r2SCAN meta-GGA gives an O atom (bonded to 2 Ga and 1 Zn; to 2 Ga and 2 Zn without the defect; 3.59 Å from the defect) at interstitial H (charge -1; as a hydroxyl; nearest metals Ga at 2.4 Å, Zn at 2.4 Å, Ga at 2.7 Å, Ga at 2.8 Å and Ga at 2.8 Å) in amorphous Ga-Zn oxide (Ga:Zn = 1:1) (remark: such values missed their lab check; a learned potential made the glass; metals trap two of the electrons, and in HSE06 such forms are almost never as stable as charge +1; includes a lasting rearrangement of the glass) a quadrupole coupling C_Q of ¹⁷O of 3.11 MHz and a field-gradient asymmetry η of 0.08.